First-principles data

At the r2SCAN level, BiRuO3(11-20) surface (No. 161) (8.7 Å thin film) shows a calculated bandgap of 0.0 eV. At the PW91 level, Cs2Se3(100) surface (No. 36) (16.2 Å thin film) shows a calculated bandgap of 0.9 eV. According to PET-OMAD-S (machine-learned potential), the (11-20) surface of Hf2Zr2CN3 (R3m) (6.4 Å film) has a surface formation energy of 3.0 J/m². According to PBEsol, the point defect Pb_Ag in AgAl4 (No. 187) (Pb doping level: 16.7%) has an average DOS within approximately ±0.4 eV of the Fermi level of 0.375 states/eV per atom. At the LDA level, the neutral point defect Va_Nb in VNbSe4 (No. 187) (24-site supercell) shows an average DOS within approximately ±0.4 eV of the Fermi level of 0.630 states/eV per atom, a spin polarization near EF of -7.17 %, a net magnetic moment of the simulation cell (spin only) of 2.271 Bohr magnetons and a max. atomic spin moment ms of 0.553 Bohr magnetons. At the HSE06@PBE level, Ba4Cl5F3 (No. 6) shows a calculated bandgap of 6.6 eV. According to r2SCAN, WC-type NbN has an average DOS within approximately ±0.2 eV of the Fermi level of 0.089 states/eV per atom. At the HSE06@PBE level, ZnSeO4(001) surface (No. 13) (4.8 Å thin film) (remark: doubtful: the cells may differ in a second way, such as a distortion that only some of them made, so their differences needn't come from the stated change) shows an E_vac − E_VBM of 9.6 eV.